Computed values

Crystal & Space group & Theory & Result \\
\hline
ZrPd15Sn4 & P4/mmm & r²SCAN & mean imaginary part of the interband dielectric function from 800 to 2500 nm 45 \\
Sc$_2$CoZn & P4/mmm & r²SCAN & real part of the relative permittivity at 633 nm 3.9; imaginary part of the dielectric constant at a wavelength of 633 nm 13 \\
MnFe8 & I4/mmm & r²SCAN & formation energy from the elements 0.0 eV per atom \\
Mn$_8$N & I4/mmm & r²SCAN & mean Bader charge on manganese atoms 0.20 e; mean Bader charge on nitrogen atoms -1.63 e \\
Pt$_9$Cu$_2$Zn & P4/mmm & r²SCAN & interband contribution to ε$_2$ at 0.5 eV 108; interband contribution to ε$_2$ at 0.75 eV 82; interband contribution to ε$_2$ at 1 eV 69; interband contribution to ε$_2$ at 1.25 eV 36; interband contribution to ε$_2$ at 1.5 eV 29; interband contribution to ε$_2$ at 2 eV 21 \\
Cs$_3$ReH$_8$ & I$\bar{4}$2m & r2SCAN+SOC & magnitude of the valence-band spin splitting 0.00 meV; spin-splitting energy ΔE (CB) 0.00 meV \\
NiAuO2 & R-3m & r2SCAN+U & plasma energy 4.36 eV; v$_F$,rms 3.91 ×10⁵ m/s; resistivity–mean free path product (ρλ) 11.5 ×10⁻¹⁶ Ω m²; lowest plasma frequency ω$_p$ 3.37 eV; largest intraband plasma frequency 4.77 eV; ρλ along the most favorable axis 10.2 ×10⁻¹⁶ Ω m² \\
Nb$_2$Te$_3$ & P2$_1$/m & r²SCAN & plasma energy 1.51 eV; v$_F$,rms 2.33 ×10⁵ m/s; resistivity–mean free path product (ρλ) 56.0 ×10⁻¹⁶ Ω m²; lowest plasma frequency ω$_p$ 1.01 eV; largest intraband plasma frequency 1.92 eV; ρλ along the most favorable axis 36.7 ×10⁻¹⁶ Ω m² \\
Rh$_2$Ir & Immm & r²SCAN & mean Bader charge on rhodium atoms 0.06 e; mean Bader charge on iridium atoms -0.12 e \\
TiTaGe$_2$Sb$_2$ & P4mm & r²SCAN & mean Bader charge on titanium atoms 1.29 e; mean Bader charge on tantalum atoms 1.05 e; mean Bader charge on germanium atoms -0.52 e; mean Bader charge on antimony atoms -0.65 e \\
ordered K$_{0.2}$Na$_{0.8}$F & C2/m & HSE & theoretical bandgap energy 8.4 eV \\
KAl$_5$S$_8$ & C2/m & r²SCAN & ρ 2.71 g/cc \\
CsNaAsCl6 & P312 & r2SCAN+rVV10 & occupied Cl 3p band centre relative to the VBM -2.13 eV \\
K$_2$AsH & Cmcm & r2SCAN+rVV10 shifted to the HSE06 gap & theoretical absorption onset energy minus bandgap 0.15 eV; absorption threshold for vertical transitions at α = 10 μm⁻¹ 2.63 eV; optical absorption coefficient for vertical transitions at a wavelength of 589 nm 2.9 per μm; ideal PCE at 0.5 μm absorber thickness (direct transitions only) 20.1 % \\
AgZnCo$_2$F$_8$ & Cmmm & r2SCAN+U & mean Ag spin moment together with the spin it induces in its surroundings 1 μ_B; mean Co spin moment together with the spin it induces in its surroundings 3 μ_B \\
Ag$_3$SF & P2$_1$/c & r2SCAN shifted to the HSE06 gap & refractive index n for 589 nm light polarised nearly normal to the b–c plane 3.19; n (E ∥ b, λ = 589 nm) 3.40; index of refraction at 589 nm for light polarized 4° from the c-axis 3.60 \\